Simulation summary

According to DFT (PBEsol), a WC-type VN(11-20) slab (4.1 Å film) has a work function of 4.06 eV. Measurements on VN (Fm-3m) find a work function of 2.75 eV (thermionic emission).